Simulation summary

At the DFT (r2SCAN) level, Ar bound to the Ti vacancy in titanium disilicide (TiSi<sub>2</sub>) (Cmcm) (remark: not checked against measurements; the lowest interstitial has a host atom off its site, which may take a high barrier to reach; the small cell strains the interstitial, raising its energy) shows a log10 of the vacancy-to-host-atom ratio at which half of the argon is trapped at 100 °C of -56.2, a log10 of the vacancy-to-host-atom ratio at which half of the argon is trapped at 400 °C of -31.1 and a log10 of the vacancy-to-host-atom ratio at which half of the argon is trapped at 800 °C of -19.5.